Calculated properties

one C atom replacing Si in the vicinity of the SiO2/4H-SiC(1-100) interface, 4-fold C-coordinated site in 4H-SiC, 2.1 Å away from interface 2 by HISS (remark: one site in one model; shallow levels aren't counted) => q (stable for all EF in the 4H-SiC gap) 0.00 e
SiH2I2(ads) → SiHI2(ads) + H(ads) on Ti5Si3(0001) with mixed Si/Ti termination by harmonic transition-state theory on r2SCAN+rVV10//rev-vdW-DF2 (remark: the same calculation in rev-vdW-DF2 missed its lab check on barriers; run without spin, with rev-vdW-DF2's change with spin added; the program warned about an electronic state; the barrier may be too low, as DFT didn't follow the whole path; it probably has a faster way to split) => 300 °C reverse rate constant per site at unit coverages, log10(k/s⁻¹) -3.0, log10 of the reactive sticking coefficient at 300 °C 0.0
gas-phase ligand-exchange reaction SiBr4 + In(CH3)3 → SiBr3CH3 + In(CH3)2Br by ωB97M-V//ωB97X-D3(BJ) (remark: not checked against measurements) => activation enthalpy ΔH‡ at 298 K for the singlet pathway from isolated reactants 90.7 kJ/mol
cassiterite (SnO2), pair made of zinc on the tin site and gallium on the tin site, charge -2, spin 1/2, about Cs symmetry, nucleus: Ga with 6 O at 1.93 to 2.09 Å, part of the defect, 2.09 Å from the atom with the most spin by r2SCAN on HSE06 geometries => ⁶⁹Ga quadrupolar coupling constant CQ -7.26 MHz, integrated spin magnetization in the atom's Voronoi volume -0.008 electrons
corundum (Al2O3), pair made of an aluminum vacancy defect and carbon on the aluminum site, charge 0, spin 1, about C1 symmetry, nucleus: O with 3 Al at 1.87 to 1.94 Å, 9.36 Å from the atom with the most spin by HSE (remark: the ground state is unsure) => net p-electron spin within the atom's projector augmented-wave sphere 0.643 electrons
α-cristobalite SiO2(101) surface with 4.9 single silanol groups per nm², band of the Si-O stretch of O bonded to Hf and Si (mixed with the Hf-O stretch of O bonded to Hf and Si; one mode per cell) at the reacting site before the step O-HfI3* + NH3 → O-HfI2(NH2)* + HI (earlier: HfI4 binds at O-H and loses I as HI), 1.6 nm² supercell by r2SCAN+rVV10 (remark: not checked against measurements) => IR intensity per cell with the field normal to the surface 420 km/mol
monoclinic ZrO2, pair made of strontium on the zirconium site and carbon on the oxygen site, lowest formation energy configuration for each q by HSE (remark: not checked against measurements) => Ω_rel at q = 0 13.8 Å^3, slope of the defect formation energy versus biaxial strain in the (001) plane (tensile positive) for charge state 0 -136 meV/%, strain coefficient of the formation energy for uniaxial stress along [100], tension positive, charge state q = 0 -64 meV/%
Ga–As bond cleavage in Ga(OH)2(H2O)-AsH2 (GaAs cluster model) by acetic acid in aqueous solution, 3 extra explicit H2O, [etchant] = 1 M, incoming ligand coordinates to the metal first by ωB97M-V/C-PCM//B3LYP-D4 (remark: this method missed its lab check; the change with temperature is unreliable; the metal has fewer neighbors than in many solids, so may react far more easily than its film; the metal may hold too few waters; ωB97M-V's barriers on metals are below measured ones) => decadic logarithm of the Eyring–Polanyi rate per bond in s⁻¹ at 80 °C with etchant at 1 mol dm⁻³ -0.2